DFT results

We ran r2SCAN+rVV10 on CdSnSeTe in P63mc and found that its unit-cell parameter a is 4.250 Å, its cell length c is 16.87 Å, its theoretical density is 5.508 g/cc and its nearest-neighbor distance averaged over all atoms is 2.750 Å. We ran hybrid DFT (HSE06) on SnCdLi2Te4 in I-42m and found that its unit-cell parameter a is 6.382 Å, its cell length c is 12.91 Å, its theoretical density is 4.772 g/cc, its nearest-neighbor distance averaged over all atoms is 2.757 Å and its average distance d_avg from Te to the 4 nearest atoms is 2.775 Å. We ran DFT (r2SCAN) on Y2AsN in P4/mmm and found that its unit-cell parameter a is 3.833 Å, its cell length c is 5.452 Å, its theoretical density is 5.531 g/cc, its nearest-neighbor distance averaged over all atoms is 2.710 Å, its min. As–1NN distance is 2.710 Å and its maximum first-shell bond length around arsenic is 2.726 Å. We ran DFT (r2SCAN) on GeSi3 in R3m (-1.6% biaxial strain in the (0001) plane) and found that its unit-cell parameter a is 3.821 Å, its cell length c is 19.14 Å, its theoretical density is 3.231 g/cc, its nearest-neighbor distance averaged over all atoms is 2.349 Å, its min. Si–1NN distance is 2.343 Å and its maximum first-shell bond length around silicon is 2.399 Å. When RhSn2 in I4/mcm (+1% biaxial strain in the (110) plane) is calculated with DFT (r2SCAN), the unit-cell parameter a is 6.441 Å, the cell length c is 5.766 Å, the theoretical density is 9.450 g/cc, the nearest-neighbor distance averaged over all atoms is 2.806 Å, the min. Rh–1NN distance is 2.797 Å and the maximum first-shell bond length around rhodium is 2.883 Å. When unstrained RhSn2 (CoGe2 type) is measured, the density is 9.39 g/cm³ (low-temperature form). When unstrained RhSn2 (CuAl2 type, I4/mcm) is measured, a = 6.411, c = 5.654 Å. We ran DFT (r2SCAN) on PtNiGeSi in Pmm2 (at 7.5 GPa) and found that its unit-cell parameter a is 3.307 Å, its b lattice parameter is 3.333 Å, its cell length c is 4.827 Å, its theoretical density is 11.06 g/cc, its nearest-neighbor distance averaged over all atoms is 2.331 Å and its min. Pt–1NN distance is 2.346 Å. We ran DFT (r2SCAN) on ordered InAs0.75Sb0.25 in Pmm2 and found that its unit-cell parameter a is 4.403 Å, its b lattice parameter is 8.819 Å, its cell length c is 6.208 Å, its theoretical density is 5.551 g/cc and its nearest-neighbor distance averaged over all atoms is 2.670 Å. We ran DFT (r2SCAN) on delta′-NbN (biaxial ε∥ = +1%, (11-20) plane) and found that its unit-cell parameter a is 2.988 Å, its cell length c is 5.636 Å, its theoretical density is 8.218 g/cc, its nearest-neighbor distance averaged over all atoms is 2.218 Å, its min. N–1NN distance is 2.218 Å and its maximum first-shell bond length around nitrogen is 2.229 Å. In experiments on unstrained NbN (δ', anti-NiAs type, P63/mmc), a = 2.968, c = 5.549 Å (298 K). In experiments on unstrained NbN (δ, cubic, B1 (rock-salt), Fm-3m), the density is 8.47 g/cm³ (calculated from X-ray lattice constants). When AlGa3P2As2 in Cmm2 is calculated with DFT (r2SCAN), the unit-cell parameter a is 7.864 Å, the b lattice parameter is 7.865 Å, the cell length c is 5.566 Å, the theoretical density is 4.322 g/cc and the nearest-neighbor distance averaged over all atoms is 2.394 Å. We ran DFT (r2SCAN) on LiInP in P-3m1 and found that its unit-cell parameter a is 4.070 Å, its cell length c is 8.755 Å, its theoretical density is 4.039 g/cc and its nearest-neighbor distance averaged over all atoms is 2.576 Å. When ordered CdS0.8Se0.2 in R3m (pressure: 6 GPa) is calculated with hybrid DFT (HSE06), the unit-cell parameter a is 4.077 Å, the cell length c is 50.01 Å, the theoretical density is 5.324 g/cc, the nearest-neighbor distance averaged over all atoms is 2.487 Å, the min. S–1NN distance is 2.471 Å and the maximum first-shell bond length around sulfur is 2.485 Å. When Nb2O5 in C2/m is calculated with DFT-PBEsol (remark: doubtful: a label or description may not fit the structure that was computed), the unit-cell parameter a is 8.409 Å, the b lattice parameter is 6.729 Å, the cell length c is 5.626 Å, the theoretical density is 3.596 g/cc, the nearest-neighbor distance averaged over all atoms is 1.857 Å and the angle β between the conventional lattice vectors a and c is 129.5 deg. Experimentally, Nb2O5 (phase not stated) has a density of 4.47 g/cm³ (given as specific gravity). When HfTeSe in C2/m is calculated with r2SCAN+D3(BJ), the unit-cell parameter a is 14.51 Å, the b lattice parameter is 3.871 Å, the cell length c is 6.681 Å, the theoretical density is 7.534 g/cc, the nearest-neighbor distance averaged over all atoms is 2.736 Å and the angle β between the conventional lattice vectors a and c is 115.2 deg. We ran hybrid DFT (HSE06) on Ag2SnGeBr6 in R3 (-3% uniaxial strain along [0001]) and found that its unit-cell parameter a is 7.537 Å, its cell length c is 20.19 Å, its theoretical density is 4.447 g/cc, its nearest-neighbor distance averaged over all atoms is 2.673 Å, its min. Br–1NN distance is 2.555 Å and its strain averaged over the two transverse directions is 0.606 %. When Zr4Sc in I4/m is calculated with DFT (r2SCAN), the unit-cell parameter a is 7.208 Å, the cell length c is 4.505 Å, the theoretical density is 5.814 g/cc and the nearest-neighbor distance averaged over all atoms is 3.202 Å. When Hf3N4 in C2/m is calculated with DFT (r2SCAN), the unit-cell parameter a is 10.58 Å, the b lattice parameter is 3.201 Å, the cell length c is 5.631 Å, the theoretical density is 10.69 g/cc, the nearest-neighbor distance averaged over all atoms is 2.148 Å and the angle β between the conventional lattice vectors a and c is 105.5 deg. When Hf3N4 (cubic (c-Hf3N4), I-43d) is measured, the density is 13.06 g/cm³. When Mg3N2 in P63/mmc (biaxial ε∥ = -0.75%, (0001) plane) is calculated with hybrid DFT (HSE06), the unit-cell parameter a is 3.428 Å, the cell length c is 12.11 Å, the theoretical density is 2.721 g/cc, the nearest-neighbor distance averaged over all atoms is 2.058 Å, the min. N–1NN distance is 1.979 Å and the maximum first-shell bond length around nitrogen is 2.201 Å. In experiments on unstrained Mg3N2 (cubic, Ia-3), the density is 2.71 g/cm³ (298 K). We ran DFT-PBEsol on NbKS3 in Amm2 and found that its unit-cell parameter a is 4.646 Å, its b lattice parameter is 6.891 Å, its cell length c is 7.141 Å, its theoretical density is 3.315 g/cc and its nearest-neighbor distance averaged over all atoms is 2.477 Å. When B2PAs in Pmc21 (biaxial ε∥ = -1.2%, (001) plane) is calculated with hybrid DFT (HSE06), the unit-cell parameter a is 3.228 Å, the b lattice parameter is 5.596 Å, the cell length c is 5.424 Å, the theoretical density is 4.322 g/cc, the nearest-neighbor distance averaged over all atoms is 1.962 Å and the min. As–1NN distance is 2.025 Å. We ran DFT-PBEsol on In2Mg2Sr in I4/mmm and found that its unit-cell parameter a is 4.691 Å, its cell length c is 12.58 Å, its theoretical density is 4.388 g/cc and its nearest-neighbor distance averaged over all atoms is 3.023 Å. We ran DFT (r2SCAN) on MgIn2SnO6 in R3 (+1% uniaxial strain along [1-100]) and found that its unit-cell parameter a is 5.417 Å, its cell length c is 14.26 Å, its theoretical density is 6.486 g/cc, its nearest-neighbor distance averaged over all atoms is 2.067 Å, its min. O–1NN distance is 2.041 Å and its maximum first-shell bond length around oxygen is 2.287 Å. We ran DFT (r2SCAN) on Ni2Al in Cmc21 and found that its unit-cell parameter a is 2.582 Å, its b lattice parameter is 8.118 Å, its cell length c is 6.660 Å, its theoretical density is 6.870 g/cc, its nearest-neighbor distance averaged over all atoms is 2.439 Å and its min. Al–1NN distance is 2.398 Å. We ran DFT (r2SCAN) on AlBP2 in P-4m2 (pressure: 12 GPa) and found that its unit-cell parameter a is 3.375 Å, its cell length c is 5.101 Å, its theoretical density is 2.851 g/cc, its nearest-neighbor distance averaged over all atoms is 2.057 Å, its min. B–1NN distance is 1.991 Å and its maximum first-shell bond length around boron is 1.991 Å. When Mg2SnSiN4 in I-42m (at 5 GPa) is calculated with DFT (r2SCAN), the unit-cell parameter a is 4.472 Å, the cell length c is 9.375 Å, the theoretical density is 4.455 g/cc, the nearest-neighbor distance averaged over all atoms is 1.864 Å, the min. Si–1NN distance is 1.753 Å and the maximum first-shell bond length around silicon is 1.753 Å.